Computed values

* low-density amorphous InGaZnO4 (4.75 g/cm³), Zn atom (bonded to 4 O at 1.91 to 2.13 Å), defect-free, melt-quenched sample 2: r2SCAN with semicore states (remark: such values missed their lab check; a learned potential made the glass) quadrupole coupling C_Q of ⁶⁷Zn 23.5 MHz
* amorphous In-Ga-Zn-O (In:Ga:Zn = 1:1:4), Zn atom (bonded to 5 O; 3.75 Å from the defect) at interstitial H (charge -1; as a hydroxyl; nearest metals Zn at 2.4 Å, Zn at 2.5 Å, Ga at 2.5 Å, Ga at 2.8 Å and In at 3.2 Å): HSE06 on r2SCAN geometries (remark: such values missed their lab check; a learned potential made the glass; it may ionize in a larger cell; metals trap two of the electrons, and in HSE06 such forms are almost never as stable as charge +1; includes a lasting rearrangement of the glass; the sign means little, as η is near 1) quadrupole coupling C_Q of ⁶⁷Zn -23.8 MHz
* amorphous oxide of Ga and Zn in the atomic ratio 1:5, Zn atom (bonded to 4 O; 3.97 Å from the defect) at an O vacancy holding two H (charge +2; as one H on metal and a hydroxyl; the missing O was bonded to 4 Zn; nearest metals Zn at 2.1 Å, Zn at 2.2 Å, Zn at 2.3 Å, Zn at 2.8 Å and Zn at 3.7 Å): HSE06 on r2SCAN geometries (remark: such values missed their lab check; a learned potential made the glass) quadrupole coupling C_Q of ⁶⁷Zn 19.1 MHz
* amorphous In-Zn oxide (In:Zn = 1:3), Zn atom (neighbours O at 1.88, 1.99, 2.03 and 2.08 Å; nearest metal Zn at 2.94 Å; 3.68 Å from the defect) at an O vacancy (charge +2; the missing O was bonded to 4 In; nearest metals In at 2.2 Å, In at 2.5 Å, In at 2.6 Å, In at 2.6 Å and Zn at 2.9 Å): LAK on r2SCAN geometries (remark: such values missed their lab check; a learned potential made the glass) quadrupole coupling C_Q of ⁶⁷Zn -23.3 MHz, field-gradient asymmetry η 0.27